| formula | space group | case | functional | remark | result |
|---|---|---|---|---|---|
| orthorhombic DyPdGa₂(001) surface | Cmcm | top layer Ga, then DyPd | r²SCAN | - | surface formation energy 1.5 J/m2 |
| orthorhombic Ge₂SeS | Pmc2₁ | N on the S site (N_S), in the growth that favours it most | r2SCAN+rVV10 with HSE06 band edges | further charges may be stable | defect formation energy with E_F halfway between the VBM and CBM 1.84 eV |
| Pb₀.₅Mn₀.₅Se | Fm3̄m | random solid solution | r2SCAN+rVV10 | - | average Pb–Se nearest-neighbor distance 3.04 Å; average Mn–Se nearest-neighbor distance 2.82 Å |
| LiLa4CuO8 | Cmmm | (131) surface, ending in half a plane of O over 2 La, from the bulk band edges | HSE06 | - | ionisation energy 6.5 eV |
| rhombohedral Mg₂BrCl₃ | R3̄m | Ni on the Mg site (Ni_Mg), site 9e at 0.5 0 0 | HSE06 | - | (+1/0) level relative to the valence band maximum 0.28 eV; (+1/0) level's depth below the conduction band minimum 6.24 eV; (0/-1) level relative to the valence band maximum 4.49 eV; (0/-1) level's depth below the conduction band minimum 2.03 eV |
| Ba3Se4I2 | C2/c | (110) surface, ending in BaI over Se, from the bulk band edges | r2SCAN+rVV10 | - | ionisation energy 4.3 eV |
| orthorhombic Ba₃CaSi₂(011) surface | Ibam | top layer Si, then Ba, from the bulk band edges | HSE06 | - | ionisation energy 2.9 eV |
| hexagonal Ca₅Sb₃(0001) surface | P6₃/mcm | top layer a half-occupied layer of Ca, then Ca₃Sb₃ | r2SCAN+rVV10 | - | work function φ 2.3 eV |
| hexagonal Ba₃CrS₅(101̄0) surface | P6₃/mcm | top layer Ba, then S | r²SCAN | - | surface formation energy 0.5 J/m2 |
| cubic Zn₃BeSe₄ | P4̄3m | native Se interstitial (Seᵢ), in the growth that favours it most | r2SCAN with HSE06 band edges | - | defect formation energy with E_F halfway between the VBM and CBM 2.47 eV |
| tetragonal V₂Ru₃Zn(100) surface | P4/mmm | top layer a half-occupied layer of V₂Zn, then 3 Ru | r²SCAN | - | work function φ 4.0 eV |
| ScMnGe | P-62m | (0001) surface, ending in Sc3Ge over Mn3Ge2 and, on the other side, ending in Mn3Ge2 over Sc3Ge | r²SCAN | - | surface energy averaged over both terminations 1.69 J/m2; average isotropic surface stress (positive = tensile) 1.1 N/m |
| tetragonal BaZrN₂ | P4/nmm | vanadium on the Zr site | HSE06 | further charges may be stable | (+1/0) level relative to the valence band maximum 1.21 eV; (+1/0) level's depth below the conduction band minimum 0.86 eV |
| Cu₂MnAl Heusler alloy(100) surface | - | top layer a half-occupied layer of Cu, then MnAl | r²SCAN | - | work function φ 4.4 eV |
| V2PdC | R-3m | (10-11) surface, ending in half a plane of Pd over V | r²SCAN | - | Δz of surface Pd (positive away from the slab center) -0.24 Å |
| monoclinic C₁₈H₃₂CdN₆O₈ | C2 | F on the O site (F_O), site 4c at 0.07 0.29 0.31, in equilibrium with the phases into which the crystal would decompose | r2SCAN+rVV10 with HSE06 band edges | - | defect formation energy with E_F halfway between the VBM and CBM 2.48 eV |